## H-elimination step cyclo[C(CHCH)CHCHCHCH]* → cyclo[C(CHC)CHCHCHCH]* + H* on an Ru(10-11) slab
r²SCAN+rVV10//rev-vdW-DF2 results
remark: the same calculation in rev-vdW-DF2 missed its lab check
barrier height from the adsorbed reactant to the transition state: 0.40 eV

## bare TiN(100) compared with a-Si3N4 terminated by 4.3 NH2 and 4.3 NH groups per nm², initial uptake of tricarbonyl(trimethylenemethane)ruthenium after the inhibitor N,N-dimethylaniline (100 Pa; a full layer wherever it stays), P_prec = 10 Pa
transition-state theory on r²SCAN+rVV10 (no better than guessing on published processes) results
remark: this method missed its lab check on sticking probabilities; first steps on ideal surfaces, not a film's selectivity; one patch of a glass that a learned potential made; the limits are for a further step that takes 1 s or no time; the slab has a lower form; this approach missed its lab check on selectivity
lower end of the estimated range of log10 of the TiN(100) versus Si3N4 uptake-rate ratio at 150 °C: 9.4
lower end of the estimated range of log10 of the TiN(100) versus Si3N4 uptake-rate ratio at 250 °C: 5.3
lower end of the estimated range of log10 of the TiN(100) versus Si3N4 uptake-rate ratio at 350 °C: -15.7
upper limit of lg(R_TiN(100)/R_Si3N4) at T = 150 °C: 13.4
upper limit of lg(R_TiN(100)/R_Si3N4) at T = 250 °C: 13.8
upper limit of lg(R_TiN(100)/R_Si3N4) at T = 350 °C: -5.5

## gas-phase dissociative electron attachment e⁻ + HfEt(NMe2) → HfEt + NMe2⁻
ωB97M-V//ωB97X-D3(BJ) results
remark: not checked against measurements; the spin-orbit correction may lower a closed shell slightly too much
E_th (thermochemical, 0 K): 3.47 eV

## Mo(NH2)(CO)_ads → Mo(CO)_ads + NH2_ads on Mo2N(001) (β phase, Mo/N surface termination)
rev-vdW-DF2 results
remark: this method missed its lab check
barrier height from the adsorbed reactant to the transition state: 1.03 eV

## amorphous InGaZnO_x (In/Ga/Zn molar ratio 1/1/4), O atom (neighbours Ga at 1.86 Å (which has 4 O), Ga at 1.91 Å (4 O), Zn at 2.06 Å (4 O)), defect-free quenched configuration #3, spectral broadening 1 eV, measured ZnO peak used as the energy calibration standard
r²SCAN with a full core hole results
remark: not checked against measurements; a learned potential made the glass
O K-edge XAS peak cross-section (1st of 2 peaks): 1.08 Mb
oxygen K-edge photoabsorption cross section at peak 2 of 2: 1.29 Mb

## polar o-Hf0.5Zr0.5O2 with 6.25% of the cations replaced by Sc and 1.56% of the O sites left vacant as compensation, (001)-oriented film at -1% epitaxial strain, biaxial, one Hf15Zr15Sc2O63 special quasirandom structure, uniform switching through the Pbcm phase, oxygen ions passing through the cation planes
r²SCAN+rVV10 results
remark: this method missed its lab check; real films switch at far lower fields
intrinsic coercive field from the maximum slope of the switching path, forward: 17.7 MV/cm
intrinsic switching field from the maximum slope of the energy path, backward: 17.5 MV/cm

## gaseous EtCOMe, name: 2-butanone
r²SCAN-D4//ωB97X-D3(BJ) results
remark: this method's mean absolute error is over its lab check's limit
IP_vert: 9.27 eV

## silicon (Si), Se-Se pair (Se_Si–Se_Si), total magnetization (μB): 1 for q = +1, 0 for q = 0
DD-r²SCAN results
remark: such values missed their lab check
E_em for electron capture at q = +1 (vertical, if radiative): 0.18 eV
vertical optical ionization energy, electron to the conduction band, initial charge state 0: 0.21 eV
photon energy of vertical emission on hole capture at charge 0, if radiative: 0.93 eV
E_opt (vertical), hole photoionization to the valence band from charge +1: 0.97 eV

## cyclopentadienyl (Cp) adlayer on Rh(211), in-plane cell area 1.07 nm²
r²SCAN+rVV10//rev-vdW-DF2 results
remark: not checked against measurements; a forced packing, past saturation; the slab's lower magnetic state isn't used
average formation energy per adsorbate at a coverage of 4.7 nm⁻², relative to gas-phase CH4 and H2: 5.50 eV

## fluorinated anatase TiO2(101), with 10.3 F per nm², reaction Ti* + F* + Hhfac(g) → Ti(hfac)* + HF(g) at a top Ti atom (originally bonded to 4 O and 2 F), 1.16 nm² cell
r²SCAN+rVV10 results
remark: not checked against measurements
ΔE_uptake of the ligand: 0.13 eV

## adsorbate-free amorphous HfO2, top Hf atom (originally bonded to 5 O) carrying 4 HCOO (the surface has 4 H on its O atoms), surface area of 1.19 nm² per cell
r²SCAN+rVV10 results
remark: a state may be metastable; one patch of a glass that a learned potential made
QTAIM charge of the Hf atom: 2.77 e
sum of the Bader charges of the ligands: -2.99 e
outward movement of the Hf atom: 2.09 Å
shortest Hf-surface bond distance, d_min: 1.96 Å
number of surface bonds retained by the Hf atom: 2

## intermediate minimum along the reaction coordinate for Zr–O scission by HF in the water-solvated ZrO2 model cluster Zr(OH)2F-OZr(OH)3, 3 further explicit waters, etchant at 1 mol/L, a path on which the metal first binds the new group; at this point: with the bond whole and a new group other than water on the metal
ωB97M-V/SMD//B3LYP-D4 results
Wiberg bond order (WBO) of the zirconium–oxygen bond to the leaving group: 0.17
intrinsic atomic orbital partial charge on the central zirconium atom: 1.81 e
leaving-oxygen IAO charge: -0.67 e

## monoclinic (P21/c) HfO2 with In on 12.5% of the cation sites and compensating vacancies on 3.12% of the O sites, stress-free, one quasi-random Hf28In4O62 cell
DFT (LDA) results
orientationally averaged static dielectric constant, clamped cell: 16.8
minimum principal value of the static relative permittivity tensor at fixed strain: 14.5
intermediate principal static κ at fixed strain: 17.0
largest principal static dielectric constant at fixed strain: 18.9

## amorphous InGaZnO4 quenched at 3 K/ps, O vacancy (charge +1; the missing O was bonded to 2 Ga and 1 Zn; nearest metals Ga at 1.6 Å, Zn at 1.7 Å, Ga at 2.1 Å, Zn at 3.6 Å and Zn at 3.6 Å)
HSE06 on r²SCAN geometries results
remark: not checked against measurements; a learned potential made the glass; this form is never the stable one in HSE06
In, Ga and H hyperfine-induced ESR width (SD of the full spectrum about its centre): 60.1 mT
standard deviation of the full EPR spectrum due to In, Ga and H hyperfine splittings excluding the largest-contributing nucleus: 6.2 mT
spin participation number divided by the number of atoms in the cell (N ≈ 170): 0.039

## aqueous oxidation of the Ge-Ge bond of GeH2(GeH3)-GeH3 (a cluster model of germanium) by H2O2 with NH3, one-step oxidation by 1 molar preassociated etchant with 3 added explicit waters
PBE0-D3(BJ)/SMD//B3LYP-D4 results
remark: this method missed its lab check; the change with temperature is unreliable; ωB97M-V's barriers for Ge and SiGe are far above those from measured etch rates
log10 of the Eyring rate constant per bond (s⁻¹) at 80 °C and 1 M preassociated etchant: -8.4

## gas-phase dissociative electron attachment e⁻ + dmbd → CH3C(CH2)C(CH2)2⁻ + H, parent molecule: 2,3-dimethyl-1,3-butadiene
CCSD(T)//ωB97X-D3(BJ) results
remark: not checked against measurements
E_th (thermochemical, 0 K): 3.21 eV